Simulation summary

TlCa2BiS4 in Cmmm, #65 by r2SCAN+rVV10 → density 5.21 g cm⁻³, decomposition energy (negative if stable) 32 meV atom⁻¹, cohesive energy (E_coh) 4.17 eV per atom